HfGeS3 (Pnma, orthorhombic) / r2SCAN+rVV10 / E_f -1.20 eV atom⁻¹
GeSb4Se8 (F-43m) / the study of doping limits (r2SCAN+rVV10, against HSE06's band edges) / upper limit of the Fermi level under n-type doping, measured down from the CBM 0.06 eV
Tb2Ni2Al (Cmmm, orthorhombic) / r²SCAN / E_f -0.49 eV atom⁻¹
Ag4TeS5(112) surface (I4/m, tetragonal) / r²SCAN / workfunction 5.35 eV